harmonic transition-state theory on rev-vdW-DF2 run on MoCl5* → MoCl4* + Cl* on Mo(110) precovered with 5.3 NH/nm², lateral cell area: 1.12 nm² (remark: this method missed its lab check on clean surfaces' barriers; the layer rearranges into a higher form than its reference, and a lower one may exist; an adsorbed state may be short-lived; it may split as it lands; may be too fast, as any rise to the separated fragments isn't counted; further bonds break past the saddle) finished: log10 of the forward rate coefficient in s⁻¹ at 200 °C = 11.6, log10 of the forward rate coefficient in s⁻¹ at 300 °C = 11.8, log10 of the forward rate coefficient in s⁻¹ at 400 °C = 11.9
harmonic transition-state theory on rev-vdW-DF2 run on C2H2(a) → 2 CH(a) over Ru(10-15) (remark: this method missed its lab check on barriers) finished: log10 of the forward rate coefficient in s⁻¹ at 200 °C = 1.8, log10 of the forward rate coefficient in s⁻¹ at 300 °C = 3.8, log10 of the forward rate coefficient in s⁻¹ at 400 °C = 5.2, 300 °C reverse rate constant per site at unit coverages, log10(k/s⁻¹) = 0.2, log10 of the reaction probability per gas-surface collision at 300 °C = 0.0